Simulation summary

With ωB97M-V//ωB97X-D3(BJ), we obtain for the post-abstraction complex for MoOF₄ + CH₃ → MoOF₃ + CH₃F (gas phase) (S = 1/2) (remark: not checked against measurements) an enthalpy at 298 K relative to the separated reactants of -115.4 kJ/mol.

Calculations on the reactant complex of the gas-phase insertion MoOCl4 + SiH2 → MoO(SiH2Cl)Cl3 (singlet) with ωB97M-V//ωB97X-D3(BJ) (remark: not checked against measurements) yield an enthalpy at 298 K relative to the separated reactants of -85.3 kJ/mol.

With r2SCAN-D4//ωB97X-D3(BJ), we obtain for a ligand-transfer intermediate in the gas-phase reaction Al(CH₃)₃ + AlI₃ → Al(CH₃)₂I + Al(CH₃)I₂ (singlet state, after bond formation but before bond cleavage) (remark: not checked against measurements) an enthalpy at 298 K relative to the separated reactants of -105.1 kJ/mol.

With PBE0-D3(BJ)//ωB97X-D3(BJ), we obtain for the reactant-side complex on the gas-phase abstraction pathway from IrH(CO)₄ + H to Ir(CO)₄ + H₂ (S = 1/2) (remark: not checked against measurements; strong spin-orbit coupling is left out) an enthalpy at 298 K relative to the separated reactants of 0.0 kJ/mol.